DFT results

| crystal | case | method | remark | built-in bias V_bi (TE minus BE electron barrier, D = 0) [V] |
|---|---|---|---|---|
| shorted FeCAP made of (001)-oriented Pca21 Hf0.5Zr0.5O2 and (111)-oriented, tantalum-terminated TaN electrodes | 8 cation planes thick, ordered alloy, rock-salt TaN strained to fit the film, abrupt single-domain model, polarization counted from cubic fluorite, with 1/2 F added for each outermost cation at its top interface | r2SCAN+rVV10 | not checked against measurements; an electrode reconstructed; such voltages were far off in lab checks, mostly with the wrong sign | -0.32 |
| a shorted capacitor of wurtzite Al0.67Sc0.33N (0001) between Mo(110) electrodes | 8 cation planes thick, ordered alloy with zigzag chains of the rarer cation, bcc Mo strained to fit the film, abrupt single-domain model, with 1/3 N added for each outermost cation at its top interface | PBEsol on r2SCAN+rVV10 geometries | not checked against measurements; an electrode reconstructed; such voltages were far off in lab checks, mostly with the wrong sign | 0.13 |
| slab of Pca2_1 Hf0.5Zr0.5O2(111) in contact on both sides with the (111) surface of short-circuited rhodium electrodes | 6 cation planes thick, ordered alloy, fcc Rh strained to fit the film, abrupt single-domain model, polarization counted from cubic fluorite, with 1/2 O removed and 1/2 N added for each outermost cation at its top interface | r2SCAN+rVV10 | not checked against measurements; such voltages were far off in lab checks, mostly with the wrong sign | -0.29 |